First-principles data

According to HSE, orthorhombic MoNi₃ (Pmmn) (r2SCAN-relaxed structure, a < c < b) has an areal ballistic conductance for transport normal to the (001) plane of 0.408 ×10¹⁵ S/m², an areal ballistic conductance for transport normal to the (100) plane of 0.408 ×10¹⁵ S/m², an areal ballistic conductance for transport normal to the (010) plane of 1.21 ×10¹⁵ S/m², an areal ballistic conductance for transport normal to the (110) plane of 0.813 ×10¹⁵ S/m², an areal ballistic conductance for transport normal to the (101) plane of 0.427 ×10¹⁵ S/m² and an areal ballistic conductance for transport normal to the (011) plane of 0.839 ×10¹⁵ S/m².
According to GGA-PBEsol, orthorhombic La₂Ru₃Ge₅ (Ibam) (r²SCAN geometry, c < a < b setting) has an areal ballistic conductance for transport normal to the (111) plane of 0.116 ×10¹⁵ S/m².
At the GGA-PBEsol level, Heusler Ni₂NbGa (Fm3̄m) (DFT-r2SCAN optimised crystal structure) (remark: the lattice has imaginary phonons at 295 K in one or more functionals) shows an areal ballistic conductance for transport normal to the (001) plane of 0.571 ×10¹⁵ S/m², an areal ballistic conductance for transport normal to the (110) plane of 0.591 ×10¹⁵ S/m² and an areal ballistic conductance for transport normal to the (111) plane of 0.613 ×10¹⁵ S/m².
At the HSE level, B2 ScCu (Pm3̄m) (DFT-r2SCAN optimised crystal structure) shows an areal ballistic conductance for transport normal to the (001) plane of 0.753 ×10¹⁵ S/m², an areal ballistic conductance for transport normal to the (110) plane of 0.841 ×10¹⁵ S/m² and an areal ballistic conductance for transport normal to the (111) plane of 0.874 ×10¹⁵ S/m².
At the LAK level, orthorhombic Pd₂Al (Pnma) (geometry optimized at the r²SCAN level, axis convention b < a < c) shows an areal ballistic conductance for transport normal to the (001) plane of 0.647 ×10¹⁵ S/m², an areal ballistic conductance for transport normal to the (100) plane of 0.481 ×10¹⁵ S/m², an areal ballistic conductance for transport normal to the (010) plane of 0.622 ×10¹⁵ S/m², an areal ballistic conductance for transport normal to the (110) plane of 0.581 ×10¹⁵ S/m², an areal ballistic conductance for transport normal to the (101) plane of 0.525 ×10¹⁵ S/m² and an areal ballistic conductance for transport normal to the (011) plane of 0.664 ×10¹⁵ S/m².
According to HSE, cubic Ni₂NbSn (Fm3̄m) (DFT-r2SCAN optimised crystal structure) (remark: the lattice has imaginary phonons at 295 K in one or more functionals) has an areal ballistic conductance for transport normal to the (001) plane of 0.592 ×10¹⁵ S/m², an areal ballistic conductance for transport normal to the (110) plane of 0.603 ×10¹⁵ S/m² and an areal ballistic conductance for transport normal to the (111) plane of 0.632 ×10¹⁵ S/m².
According to LAK, rhombohedral YNi₁₂B₆ (R3̄m) (DFT-r2SCAN optimised crystal structure) has an areal ballistic conductance for transport normal to the (0001) plane of 0.589 ×10¹⁵ S/m², an areal ballistic conductance for transport normal to the (101̄0) plane of 0.528 ×10¹⁵ S/m², an areal ballistic conductance for transport normal to the (112̄0) plane of 0.519 ×10¹⁵ S/m² and an areal ballistic conductance for transport normal to the (101̄1) plane of 0.551 ×10¹⁵ S/m².
According to LAK, orthorhombic BaCd₂ (Imma) (r2SCAN-relaxed structure, a < b < c) has an areal ballistic conductance for transport normal to the (111) plane of 0.267 ×10¹⁵ S/m².
According to r²SCAN, NbBe3 (R-3m) (r2SCAN structure) has an areal ballistic conductance for transport normal to the (0001) plane of 0.336 ×10¹⁵ S/m², an areal ballistic conductance for transport normal to the (101̄0) plane of 0.417 ×10¹⁵ S/m², an areal ballistic conductance for transport normal to the (112̄0) plane of 0.413 ×10¹⁵ S/m² and an areal ballistic conductance for transport normal to the (101̄1) plane of 0.415 ×10¹⁵ S/m².
According to HSE, cubic Sc₂Pd (Fd3̄m) (DFT-r2SCAN optimised crystal structure) (remark: it has a gap, or nearly one, in some functional, so may be no metal) has an areal ballistic conductance for transport normal to the (001) plane of 0.254 ×10¹⁵ S/m², an areal ballistic conductance for transport normal to the (110) plane of 0.253 ×10¹⁵ S/m² and an areal ballistic conductance for transport normal to the (111) plane of 0.258 ×10¹⁵ S/m².
According to LAK, AuPb3 (I-42m) (r2SCAN structure) has an areal ballistic conductance for transport normal to the (001) plane of 0.432 ×10¹⁵ S/m², an areal ballistic conductance for transport normal to the (100) plane of 0.311 ×10¹⁵ S/m², an areal ballistic conductance for transport normal to the (110) plane of 0.308 ×10¹⁵ S/m², an areal ballistic conductance for transport normal to the (101) plane of 0.417 ×10¹⁵ S/m² and an areal ballistic conductance for transport normal to the (111) plane of 0.404 ×10¹⁵ S/m².
According to r2SCAN + SOC, orthorhombic Au₃Zn (Cmce) (structure relaxed with r2SCAN, axes chosen so that a > b > c) has an areal ballistic conductance for transport normal to the (001) plane of 0.370 ×10¹⁵ S/m², an areal ballistic conductance for transport normal to the (100) plane of 0.307 ×10¹⁵ S/m², an areal ballistic conductance for transport normal to the (010) plane of 0.386 ×10¹⁵ S/m², an areal ballistic conductance for transport normal to the (110) plane of 0.384 ×10¹⁵ S/m², an areal ballistic conductance for transport normal to the (101) plane of 0.368 ×10¹⁵ S/m² and an areal ballistic conductance for transport normal to the (011) plane of 0.388 ×10¹⁵ S/m².
At the GGA-PBEsol level, hexagonal LuPtAs (P6₃/mmc) (DFT-r2SCAN optimised crystal structure) shows an areal ballistic conductance for transport normal to the (0001) plane of 0.374 ×10¹⁵ S/m², an areal ballistic conductance for transport normal to the (101̄0) plane of 0.185 ×10¹⁵ S/m², an areal ballistic conductance for transport normal to the (112̄0) plane of 0.179 ×10¹⁵ S/m² and an areal ballistic conductance for transport normal to the (101̄1) plane of 0.217 ×10¹⁵ S/m².
According to GGA-PBEsol, Pd3B (Pnma) (r2SCAN structure, axes c < a < b) has an areal ballistic conductance for transport normal to the (111) plane of 0.569 ×10¹⁵ S/m².
According to HSE, orthorhombic TiNi₂Cu (Pmmn) (in the setting with a < b) (remark: not checked against measurements) has an areal ballistic conductance for transport normal to the (001) plane of 0.423 ×10¹⁵ S/m², an areal ballistic conductance for transport normal to the (100) plane of 0.747 ×10¹⁵ S/m², an areal ballistic conductance for transport normal to the (010) plane of 0.753 ×10¹⁵ S/m², an areal ballistic conductance for transport normal to the (110) plane of 0.704 ×10¹⁵ S/m², an areal ballistic conductance for transport normal to the (101) plane of 0.604 ×10¹⁵ S/m² and an areal ballistic conductance for transport normal to the (011) plane of 0.559 ×10¹⁵ S/m².
According to r2SCAN + SOC, LaRu4P12 (Im-3) (r2SCAN structure) has an areal ballistic conductance for transport normal to the (001) plane of 0.139 ×10¹⁵ S/m², an areal ballistic conductance for transport normal to the (110) plane of 0.149 ×10¹⁵ S/m² and an areal ballistic conductance for transport normal to the (111) plane of 0.154 ×10¹⁵ S/m².
At the HSE level, YMgZn (P-62m) (r2SCAN structure) shows an areal ballistic conductance for transport normal to the (0001) plane of 0.620 ×10¹⁵ S/m², an areal ballistic conductance for transport normal to the (101̄0) plane of 0.323 ×10¹⁵ S/m², an areal ballistic conductance for transport normal to the (112̄0) plane of 0.324 ×10¹⁵ S/m² and an areal ballistic conductance for transport normal to the (101̄1) plane of 0.579 ×10¹⁵ S/m².
According to r²SCAN, orthorhombic TaRuSi (Ima2) (r²SCAN geometry, c < a < b setting) has an areal ballistic conductance for transport normal to the (001) plane of 0.168 ×10¹⁵ S/m², an areal ballistic conductance for transport normal to the (100) plane of 0.452 ×10¹⁵ S/m², an areal ballistic conductance for transport normal to the (010) plane of 0.188 ×10¹⁵ S/m², an areal ballistic conductance for transport normal to the (110) plane of 0.397 ×10¹⁵ S/m², an areal ballistic conductance for transport normal to the (101) plane of 0.327 ×10¹⁵ S/m² and an areal ballistic conductance for transport normal to the (011) plane of 0.182 ×10¹⁵ S/m².
At the r²SCAN level, hexagonal TlBi₂ (P6/mmm) (DFT-r2SCAN optimised crystal structure) (remark: without dispersion, so weakly bound layers or chains may lie too far apart; the lattice has imaginary phonons at 295 K in one or more functionals) shows an areal ballistic conductance for transport normal to the (0001) plane of 0.711 ×10¹⁵ S/m², an areal ballistic conductance for transport normal to the (101̄0) plane of 0.603 ×10¹⁵ S/m², an areal ballistic conductance for transport normal to the (112̄0) plane of 0.631 ×10¹⁵ S/m² and an areal ballistic conductance for transport normal to the (101̄1) plane of 0.772 ×10¹⁵ S/m².
According to HSE, L12 Al₃Lu (remark: not checked against measurements) has an areal ballistic conductance for transport normal to the (001) plane of 0.577 ×10¹⁵ S/m², an areal ballistic conductance for transport normal to the (110) plane of 0.571 ×10¹⁵ S/m², an areal ballistic conductance for transport normal to the (111) plane of 0.546 ×10¹⁵ S/m² and a ⟨G/A⟩ in the ballistic limit, averaged over all plane normals of 0.568 ×10¹⁵ S/m².
According to LAK, Li3Al2 (R-3m) (r2SCAN structure) has an areal ballistic conductance for transport normal to the (0001) plane of 0.405 ×10¹⁵ S/m², an areal ballistic conductance for transport normal to the (101̄0) plane of 0.446 ×10¹⁵ S/m², an areal ballistic conductance for transport normal to the (112̄0) plane of 0.438 ×10¹⁵ S/m² and an areal ballistic conductance for transport normal to the (101̄1) plane of 0.434 ×10¹⁵ S/m².
At the GGA-PBEsol level, orthorhombic ZrRhGe (Pnma) (geometry optimized at the r²SCAN level, axis convention b < a < c) shows an areal ballistic conductance for transport normal to the (001) plane of 0.477 ×10¹⁵ S/m², an areal ballistic conductance for transport normal to the (100) plane of 0.366 ×10¹⁵ S/m², an areal ballistic conductance for transport normal to the (010) plane of 0.464 ×10¹⁵ S/m², an areal ballistic conductance for transport normal to the (110) plane of 0.443 ×10¹⁵ S/m², an areal ballistic conductance for transport normal to the (101) plane of 0.424 ×10¹⁵ S/m² and an areal ballistic conductance for transport normal to the (011) plane of 0.487 ×10¹⁵ S/m².
According to r2SCAN + SOC, orthorhombic CaPtGe (Pnma) (geometry optimized at the r²SCAN level, axis convention b < a < c) has an areal ballistic conductance for transport normal to the (001) plane of 0.339 ×10¹⁵ S/m², an areal ballistic conductance for transport normal to the (100) plane of 0.304 ×10¹⁵ S/m², an areal ballistic conductance for transport normal to the (010) plane of 0.480 ×10¹⁵ S/m², an areal ballistic conductance for transport normal to the (110) plane of 0.451 ×10¹⁵ S/m², an areal ballistic conductance for transport normal to the (101) plane of 0.362 ×10¹⁵ S/m² and an areal ballistic conductance for transport normal to the (011) plane of 0.460 ×10¹⁵ S/m².
According to HSE, orthorhombic ReCoB (Pnma) (geometry optimized at the r²SCAN level, axis convention b < a < c) has an areal ballistic conductance for transport normal to the (001) plane of 0.473 ×10¹⁵ S/m², an areal ballistic conductance for transport normal to the (100) plane of 0.353 ×10¹⁵ S/m², an areal ballistic conductance for transport normal to the (010) plane of 0.655 ×10¹⁵ S/m², an areal ballistic conductance for transport normal to the (110) plane of 0.592 ×10¹⁵ S/m², an areal ballistic conductance for transport normal to the (101) plane of 0.413 ×10¹⁵ S/m² and an areal ballistic conductance for transport normal to the (011) plane of 0.617 ×10¹⁵ S/m².